Calculated properties

Calculations on CaAl<sub>2</sub>C<sub>2</sub> (calcium aluminum carbide) in P-3m1, No. 164 (at a pressure of 2 GPa) with r²SCAN yield a lowest zone-center optical phonon frequency (negative if imaginary) of 207.7 cm^-1, an average lattice thermal conductivity at 300 K of 32.71 W/(m K), a lattice contribution to the thermal conductivity normal to the c axis at 300 K of 38.13 W/(m K), a κ<sub>L</sub>,c(300 K) of 21.87 W/(m K) and an average κ<sub>L</sub> at 300 K (isotopically pure) of 33.75 W/(m K).

With SOGGA11, we obtain for B3N2P in Imm2 a Hill-averaged shear modulus G<sub>H</sub> of 253.1 GPa, a Hill Young's modulus E<sub>H</sub> of 585.2 GPa, a polycrystalline Poisson's ratio ν (Hill average) of 0.156, an empirically estimated Vickers hardness of 38.21 GPa and a longitudinal acoustic velocity (polycrystalline average) of 13.59 km s⁻¹.

Calculations on Ag<sub>2</sub>Al<sub>2</sub>S<sub>3</sub>O in Pc, No. 7 with MACE-MPA-0 (machine-learned potential) yield an atomic volume of 21 A^3/atom.

With r²SCAN+D3(BJ), we obtain for Zn<sub>2</sub>BiSbO<sub>6</sub> in R-3, No. 148 a directional harmonic mean hole mass ⟨1/m<sub>h</sub>*⟩⁻¹ of 1.213 m0.

With PET-OMAD-S+D3(BJ) (machine-learned potential), we obtain for In<sub>6</sub>P<sub>2</sub>As<sub>3</sub>Sb in Pmm2, No. 25 a lowest zone-center optical phonon frequency (negative if imaginary) of 31.46 cm^-1, an average lattice thermal conductivity at 300 K of 8.063 W/(m K) and an average κ<sub>L</sub> at 300 K (isotopically pure) of 8.077 W/(m K).

With HSE06, we obtain for VWSe<sub>2</sub>Te<sub>2</sub> in P3m1, No. 156 (remark: doubtful: it includes the strain energy of another functional's geometry) a formation enthalpy of -0.5 eV/atom.

With r²SCAN, we obtain for intermetallic BaZnCd<sub>3</sub> in I4mm, No. 107 (at the lattice parameters of BaZnIn<sub>3</sub>) an avg. NN distance r<sub>NN</sub> of 2.968 Å and a mean distance between the Cd site and its first-shell neighbors of 2.899 Å.

With rVV10, we obtain for ZrSSe in P-3m1, No. 164 (at the lattice parameters of PtSSe) (remark: without LO-TO splitting) a highest-frequency Γ mode without LO–TO splitting of 353 cm^-1.

Calculations on sodium alanate (NaAlH<sub>4</sub>) in Cmcm, No. 63 with PBEsol+SOC (remark: doubtful: it includes the strain energy of another functional's geometry) yield a formation enthalpy of -0.1 eV/atom. As measured, NaAlH4 (I41/a) has a formation enthalpy of -27 kcal/mol (298 K).

With PET-MAD-S 1.6+D3(BJ) (machine-learned potential), we obtain for KScS<sub>2</sub> (potassium scandium sulfide) in P-3m1, No. 164 a bulk modulus B<sub>0</sub> of 52 GPa.

With PET-OMat-S (machine-learned potential), we obtain for intermetallic HfAu<sub>4</sub> in I4/m, No. 87 (+1% uniaxial strain parallel to [001]) an atomic volume of 18 A^3/atom.

With r²SCAN, we obtain for In4PAs2Sb in P-42m a formation enthalpy of -0.3 eV/atom.